According to DFT-r2SCAN, Li2WO4·H2O (Pna21) has a magnetization M of 0.00 μB/atom.
At the DFT-r2SCAN level, Ir₉O (C2/m) shows a magnetization M of 0.00 μB/atom.
According to the study of doping limits (r2SCAN+rVV10, against HSE06's band edges), ordered GaTe₀.₅Se₀.₅ (R3m) has a p-type pinning energy relative to the VBM of -0.89 eV.
According to r2SCAN+rVV10, HfMo₆S₁₄I₄Br₂Cl₆ (C2/m) has a theoretical minimum direct band gap of 2.10 eV.
According to r2SCAN+rVV10, CsAsSeS₅ (Pmn2₁) has a weighted surface energy of the Wulff shape of 0.17 J/m^2 and a flatness of the Wulff construction of 1.07.
According to DFT-r2SCAN, the NaCa₄Ag₂Te₆(011̄3) surface (P3̄m1) has an E_surf of 0.34 J/m^2.
According to RPBE, the niobium(III) oxide(100) surface (C2/c) (slab: large) has an Ead of N using RPBE of 0.86 eV.
At the r2SCAN+rVV10 level, the NaTl₄In₅Se₁₀(101) surface (I4/mcm) shows an E_surf of 0.40 J/m^2.
At the DFT-r2SCAN level, the Zr₃TaC₄(100) surface (Pm3̄m) (remark: on the ZrTaC2 side of (100), N next to Ta, H to C and Ta) shows a NH₃ dissociation barrier relative to the adsorbed molecule at the r2SCAN level of 0.92 eV, a r2SCAN activation energy for NH₃ dissociation from the gas phase of 0.08 eV and an ETS for NH₃ dissociation in r2SCAN of 0.08 eV.
According to DFT-r2SCAN, KNpO4 (Cmmm) has a mass density of 5.32 g/cc, a decomposition energy (negative if stable) of 114 meV per atom and a cohesive energy of 5.30 eV atom⁻¹.
According to r2SCAN+rVV10, LaCuTe₂ (Pnma) has a theoretical minimum direct band gap of 0.48 eV.
According to G0W0 with spin-orbit coupling, Sr23SiO24 (Cm) has a theoretical Eg of 2.95 eV.
At the DFT-r2SCAN level, La₃Pd₂ (C2/m) shows a mass density of 7.29 g/cc, a decomposition energy (negative if stable) of 19 meV per atom, a cohesive energy of 4.67 eV atom⁻¹ and a D(EF) of 0.82 per eV per atom.
According to DFT-PBEsol, ThCoGaH₂ (P6₃/mmc) has a V/N of 12.3 Å3/atom.
At the DFT-r2SCAN level, Zr₃Al₂C₂ (R3̄m) shows a mass density of 5.05 g/cc, a decomposition energy (negative if stable) of 189 meV per atom, a cohesive energy of 6.28 eV atom⁻¹ and a D(EF) of 0.51 per eV per atom.
At the r2SCAN+rVV10 level, vanadium dioxide (P2₁/c) shows a formation energy from the elements of -2.65 eV atom⁻¹. In the lab, it shows a formation enthalpy of -344 kcal/mol for V2O4 (298 K).
According to DFT-r2SCAN, Tb2MnSe4 (Pnma) (remark: 4f moments left out) has a magnetization M of 0.00 μB/atom.
At the DFT-r2SCAN level, SrCuSi (P2₁/c) shows a magnetization M of 0.00 μB/atom.
At the DFT-HSE06 level, LiAuF6 (R-3) shows a theoretical Eg of 4.27 eV.
According to r2SCAN+rVV10, CsAgCdS2 (Cccm) has a formation energy from the elements of -0.86 eV atom⁻¹.
According to DFT-r2SCAN, the Y₂WN₂(001) surface (P4/nmm) has an E_surf of 1.25 J/m^2.
According to DFT-r2SCAN, B₁₁C₁₂N₉ (P6̄m2) has a shear modulus of 92 GPa and an elastic modulus of 223 GPa.
According to DFT-r2SCAN, Y2IrO6 (P42/mnm) has a shear modulus of 61 GPa and an elastic modulus of 164 GPa.
According to DFT-r2SCAN, the (111) surface of β-ZrSi (Cmcm) has an E_surf of 1.60 J/m^2.
At the evGW0 from r2SCAN level, MgRh₂S₄ (Fd3̄m) shows a minimum direct band gap (evGW0) of 1.89 eV.
According to r2SCAN+U, the molybdenum trioxide(101̄0) surface (P6₃/m) has an E_surf of 0.23 J/m^2.
According to DFT-r2SCAN, Co₇Al₂₂O₄₀ (C2) has a compression modulus of 200 GPa.
According to DFT-r2SCAN, ZnAl₃SnP₅ (P1) has a formation energy from the elements of -0.55 eV atom⁻¹.
According to DFT-HSE06, Na₁₆B₈O₂₁ (P1) has a V/N of 11.5 Å3/atom.
At the DD-RSH-CAM level, beta-vanadium pentoxide shows a theoretical excess of the smallest direct bandgap over the fundamental bandgap at the DD-RSH-CAM level of 0.32 eV.
According to DFT-r2SCAN, Sc3MgCu8 (P3m1) has a mass density of 6.36 g/cc, a decomposition energy (negative if stable) of 8 meV per atom, a cohesive energy of 3.97 eV atom⁻¹ and a D(EF) of 0.56 per eV per atom.
According to DFT-r2SCAN, Ir₂Ga₂Si (Pbcn) has a compression modulus of 195 GPa.